With r2SCAN-D4/SMD//B3LYP-D4, we obtain for the aqueous cleavage of the Al-N bond of [Al(OH)3-NH2]⁻ (a cluster model of AlN in an alkali) by F⁻ (3 additional explicit waters, etchant concentration 1 mol/L, via initial coordination of the entering group to the metal) (remark: this method missed its lab check; the change with temperature is unreliable; continuum solvation is poor at so high a charge; the metal has fewer neighbors than in many solids, so may react far more easily than its film; the metal may hold too few waters; ωB97M-V's barriers on metals are below measured ones) a log10 k (Eyring, per bond, k in s⁻¹, 80 °C, 1 M etchant) of 7.0. With r2SCAN+rVV10 with PBEsol's Born charges and ε∞, we obtain for RP-phase Sr₂TiO₄ with 2 Ca_Sr per 4 f.u. (lowest arrangement found, stress-free, space group Cm, the ideal Ruddlesden-Popper cell's axes a ≤ b, single domain at 0 K and fixed strain) (remark: this method missed its lab check; its symmetry isn't settled) a secant permittivity along b between ±1 MV/cm of 76.0, an induced dipole moment per unit volume along b at 1 MV/cm (dielectrically stiffer sense) of 6.05 μC/cm², a charged energy density for a b-axis field of 1 MV/cm with the dielectrically stiffer polarity of 2.91 J/cm³, an induced polarisation along the b axis at 1 MV/cm (softer polarity) of 7.22 μC/cm² and a dielectric energy density at 1 MV/cm applied in the more easily polarised sense of the b axis of 2.95 J/cm³. With ωB97M-V//ωB97X-D3(BJ), we obtain for the gas-phase abstraction Nb((CH3)3CN)(N(CH3)2)3 + H → Nb(CH3C(CH2)(CH3)N)(N(CH3)2)3 + H2 (remark: this method missed its lab check on activation energies) a H(TS) − H(separated reactants) at 298 K on the doublet (S = 1/2) surface of 42.2 kJ/mol. Calculations on the reaction Ru(C2H5)Cp(CO)2* + O* → Ru(C2H5)Cp(CO)* + CO2* on Ru(0001) with RPBE//rev-vdW-DF2 (remark: the saddle is only one stage's, and another may be higher; DFT didn't follow the whole path) yield an E_act vs. separately adsorbed reactants of 1.62 eV.